First-principles data

According to r2SCAN+rVV10, a surface Hf atom (bonded to 3 O and 4 F, and to F of the adsorbate; 2.2 Å below the adsorbate-free surface's top heavy atom) beside intact adsorbed CHF3 on fluorinated m-HfO$_2$($\bar{1}$11) at a coverage of 18.3 F atoms nm⁻² (adsorption density 0.76 nm⁻²) (remark: the surface is metastable, as it has a lower form) has a shortest Hf-O bond distance of 1.96 Å, a longest Hf–O bond of 2.25 Å, a shortest Hf-F bond distance of 2.04 Å, a longest Hf–F bond of 2.37 Å and a hafnium–fluorine bond distance to the adsorbate of 2.60 Å.